Q: What does DFT (PBEsol) give for LaYCu2Sb4 (P4mm)?
A: The energy of formation is -0.71 eV/atom.

Task: estimate the PET-OMat-S (machine-learned potential) result for RuPtPdNi (Pmmm).
Answer: lowest optical phonon at the zone centre (negative if imaginary) 114.7 cm⁻¹

Task: estimate the RPBE result for CdAs2O6 (P-31m).
Answer: computed smallest direct gap 1.714 eV

Q: What does DFT (PBEsol) give for GaBBi2 (P3m1) (+1.6% biaxial strain in the (0001) plane)?
A: The density of states within about 0.2 eV of the Fermi level is 0.225 states/eV per atom.

Task: estimate the DFT-LDA result for AlB2-type VB2 ((0001) biaxial strain, ε = -1%).
Answer: density of states within about 0.2 eV of the Fermi level 0.419 states/eV per atom and mean Fermi velocity 4.847 10⁵ m/s

Task: estimate the DFT (PBE) result for Cs2PdI2F4 (C2/m).
Answer: energy of formation -1.71 eV/atom

Task: estimate the HSE06@PBE result for KCaCO3F (P-6m2) (+2% biaxial strain parallel to (0001), zero out-of-plane strain).
Answer: computed band gap 6.08 eV

Q: What does DFT (PBEsol) give for PbSi3C2Ge2 (Pm) (under uniaxial strain of +1% in the [001] direction)?
A: The density of states within about 0.4 eV of the Fermi level is 0.205 states/eV per atom.